optB88-vdW//rev-vdW-DF2 run on surface reaction SiF2_ads → SiF_ads + F_ads on Mo(110) with 10.7 × 10¹⁴ cm⁻² of preadsorbed O, 1.12 nm² cell (remark: the same calculation in rev-vdW-DF2 missed its lab check on clean surfaces' barriers; the layer rearranges into a higher form than its reference, and a lower one may exist; the layer has a lower arrangement that the search missed) finished: energy barrier for the surface reaction from the adsorbed initial state = 0.78 eV
optB88-vdW//rev-vdW-DF2 run on splitting of surface-bound CH3NCH2 into surface-bound CH3NCH and one hydrogen adatom on the silicon/titanium-terminated (131) face of C54 TiSi2 (a-axis shortest, c-axis longest) (remark: the same calculation in rev-vdW-DF2 missed its lab check) finished: energy barrier for the surface reaction from the adsorbed initial state = 0.66 eV, apparent activation barrier, referenced to the gas-phase reactant = -1.56 eV
r2SCAN+rVV10//rev-vdW-DF2 run on reaction HCOOH* → HCO* + OH* on Ru(0001) precovered with 1.3 PhEt per nm², 1.59 nm² cell, PhEt: ethylbenzene (remark: the same calculation in rev-vdW-DF2 missed its lab check on clean surfaces' barriers) finished: energy barrier for the surface reaction from the adsorbed initial state = 0.13 eV
optB88-vdW//rev-vdW-DF2 run on breaking of the Cl–Si bond of surface-bound SiCl, giving Cl* and Si*, on Rh(211) predosed to 23.4 Si per nm², 1.07 nm² cell (remark: the same calculation in rev-vdW-DF2 missed its lab check on clean surfaces' barriers; the surface itself rearranges; the layer rearranges into a lower form than its reference; an adsorbed state may be short-lived; the layer has a lower arrangement that the search missed; the barrier may be far too high, as the path may not begin at the reactant's lowest pose; counts from the reactant's rearranged layer; the top may be too high, as its layer is in a higher form than the reactant's; only an estimate, as no saddle converged) finished: energy barrier for the surface reaction from the adsorbed initial state = 0.53 eV
optB88-vdW//rev-vdW-DF2 run on the reaction AlH(CH3)2* → AlH(CH3)* + CH3* on Al/Sc-terminated Al3Sc(111) (remark: the same calculation in rev-vdW-DF2 missed its lab check) finished: energy barrier for the surface reaction from the adsorbed initial state = 0.42 eV, apparent activation barrier, referenced to the gas-phase reactant = -1.17 eV
optB88-vdW//rev-vdW-DF2 run on CH2CH(ads) → C2H2(ads) + H(ads) on NiAl(110) with mixed Al/Ni termination (remark: the same calculation in rev-vdW-DF2 missed its lab check) finished: energy barrier for the surface reaction from the adsorbed initial state = 0.60 eV
optB88-vdW//rev-vdW-DF2 run on reaction Mo((CH3)3CNH)(NH2)* → Mo((CH3)3CN)(NH2)* + H* on Mo/N-terminated β-Mo2N(001) (remark: the same calculation in rev-vdW-DF2 missed its lab check; the program warned about an electronic state; the barrier may be too low, as DFT didn't follow the whole path) finished: energy barrier for the surface reaction from the adsorbed initial state = 1.02 eV
rev-vdW-DF2 run on dissociation of adsorbed cyclo[CCH2CH2CHCH(O)CH2CH2CH] into cyclo[CCCH2CH2CH(O)CHCH2CH2]* and H* on Ir(211) (remark: this method missed its lab check) finished: energy barrier for the surface reaction from the adsorbed initial state = 0.29 eV